MgCd2Hg2Te5 (R3m), +1% biaxial strain in the (0001) plane / PET-OMat-S+D3(BJ) (machine-learned potential) / cell volume per atom 34.9 A^3/atom
Al$_5$N$_2$P$_2$As (R3m) / r2SCAN+SOC / cell volume per atom 16.6 A^3/atom
intermetallic Ca$_2$MgAg (Cmmm) / HSE06 / cell volume per atom 29.0 A^3/atom
GaAlN$_2$ (gallium aluminum nitride) (R3m), at a pressure of 6 GPa / PBEsol / cell volume per atom 10.6 A^3/atom
Sc2P (P4/nmm) / r2SCAN / cell volume per atom 18.5 A^3/atom
intermetallic TaW$_3$Mo$_4$ (Pmmm), (100) biaxial strain, ε = -0.75% / EAM (force field) / cell volume per atom 15.9 A^3/atom
K$_3$Lu$_3$SeS$_5$ (P31m) / PET-MAD-S 1.6 (machine-learned potential) / cell volume per atom 25.4 A^3/atom
Mg$_2$CdZn$_3$Te$_6$ (magnesium cadmium zinc telluride) (P3m1) / PBEsol / cell volume per atom 30.7 A^3/atom
LiCa$_4$Ga$_3$N$_6$ (lithium calcium gallium nitride) (Im$\bar{3}$m) / SevenNet-0 (machine-learned potential) / cell volume per atom 16.2 A^3/atom
intermetallic LaPdGa (P$\bar{6}$m2) / MACE-MPA-0 (machine-learned potential) / cell volume per atom 23.2 A^3/atom
ZnO (zinc oxide) (P6$_3$mc), (11$\bar{2}$0) biaxial strain, ε = +1% / r2SCAN+D4 / cell volume per atom 11.8 A^3/atom
Rb$_4$HCl$_2$Br (P2/m), uniaxially strained by -0.5% along [100] / PET-OMAD-S (machine-learned potential) / cell volume per atom 34.8 A^3/atom